{"formula": "Zr4AlN2", "sg": "No. 63", "case": "(110) face", "xc": "r2SCAN+rVV10", "vacuum work function [eV]": 3.06}
{"formula": "Zr4NbGa3", "sg": "No. 140", "case": "(100) face, slab: large", "xc": "DFT-r2SCAN", "DFT-r2SCAN OH adsorption energy [eV]": -2.618}